| formula | space group | case | theory | remark | result |
|---|---|---|---|---|---|
| tetragonal Zr2VW3 | P4/mmm, tetragonal | - | mBEEF | - | density of states within about 0.2 eV of the Fermi level 1.345 states/eV per atom |
| tetragonal Sc2ZnSb4 | P-4m2, tetragonal | -1.6% biaxial strain in the (001) plane | r2SCAN meta-GGA | - | lattice constant a 4.109 Å; lattice constant c 9.987 Å; density 6.324 g/cm³; mean distance to the nearest neighbour 2.838 Å; shortest distance from Sb to its first shell of neighbours 2.644 Å; longest distance from Sb to its first shell of neighbours 3.138 Å |
| cubic MoCl3 (molybdenum trichloride) | Pm-3m, cubic | - | GGA-PBEsol | doubtful: a missing or small moment may come from starting with too little spin, or none | density of states within about 0.2 eV of the Fermi level 1.147 states/eV per atom; mean Fermi velocity 4.051 10⁵ m/s |
| tetragonal UGeS | I4/mmm, tetragonal | - | HSE06 hybrid DFT | doubtful | lowest optical phonon at the zone centre (negative if imaginary) 77.99 cm⁻¹ |
| rhombohedral Fe6Si | R-3m, rhombohedral | no spin | r2SCAN meta-GGA | - | lattice constant a 3.858 Å; lattice constant c 16.71 Å; density 8.402 g/cm³; mean distance to the nearest neighbour 2.298 Å |
| triclinic C18H4Cl4As4S4 | P-1, triclinic | at 0.5 GPa | RS-DDH | - | calculated band gap 2.0 eV |
| orthorhombic WIr | Cmmm, orthorhombic | +3% shear strain between [001] and [100] | GGA-PBEsol | - | density of states within about 0.2 eV of the Fermi level 0.720 states/eV per atom; mean Fermi velocity 4.358 10⁵ m/s; energy relative to the unstrained cell 7.467 meV/atom; shear stress 5.334 GPa |
| orthorhombic Y2S2Se | Immm, orthorhombic | - | PET-OMAD-S+D3(BJ) (machine-learned potential) | - | elastic Debye temperature 281.3 K |
| orthorhombic Mn2NiSn3 | Cmmm, orthorhombic | - | GGA-PBEsol | - | net magnetic moment 0.7 μB per atom |
| Ag | Fm-3m | - | AM05 | - | density of states within about 0.2 eV of the Fermi level 0.263 states/eV per atom; mean Fermi velocity 14.18 10⁵ m/s |
| trigonal Mo2V2S3Te5 | P3m1, trigonal | - | r2SCAN+rVV10 | - | net magnetic moment 0.2 μB per atom |
| cubic Cd6SnSiNF | F-43m, cubic | - | PET-MAD-S 1.6 (machine-learned potential) | - | volume 20 Å³ per atom |
| double perovskite Cs2CuBiCl6 | Fm-3m | - | GGA-PBEsol | - | density 4.474 g/cm³; mean distance to the nearest neighbour 2.733 Å; lattice constant a 10.37 Å; mean distance from the Bi site to its 4 nearest neighbours 2.716 Å |
| orthorhombic VTe (vanadium monotelluride) | Cmcm, orthorhombic | - | AM05 | - | largest spin moment on one atom 1.881 μB |
| orthorhombic Zn2AlNS2 | Cmc2_1, orthorhombic | - | HSE06 hybrid DFT | - | formation energy -1.0 eV per atom |
| monoclinic SrPbCu4O6 | C2/m, monoclinic | -4.5% uniaxial strain along [100] | HSE06 hybrid DFT | - | calculated band gap 0.0 eV |
| orthorhombic Mn3Al3SiGe2 | Aem2, orthorhombic | - | GGA-PBEsol | - | energy relative to the Fmm2 order -2.041 meV/atom |
| cubic CoMn7 | Fm-3m, cubic | - | r2SCAN+rVV10 | not the ground state; doubtful | density of states within about 0.2 eV of the Fermi level 1.299 states/eV per atom |
| monoclinic Ca2TiSnPN3 | Pm, monoclinic | -1.2% biaxial strain in the (001) plane | BLYP | - | calculated band gap 0.0 eV |
| monoclinic Cu2CdSiS2Se2 | C2, monoclinic | - | r2SCAN meta-GGA | - | transverse speed of sound in a polycrystal 2.409 km/s; elastic Debye temperature 293.0 K |
| trigonal BaNiO2 | P3_121, trigonal | spins up-up-down | GGA-PBEsol | doubtful | net magnetic moment 0.1 μB per atom |
| CsNdO2 | R-3m | - | OFR2 | - | net magnetic moment 0.8 μB per atom |
| trigonal Mo3IrPtAl3 | P3, trigonal | P3 order with 58% unlike pairs | HSE06 hybrid DFT | - | calculated band gap 0.0 eV |
| Ag3GeS4 | Pmn21 | +2% uniaxial strain along [001] | LDA+SOC | - | calculated band gap 0.0 eV |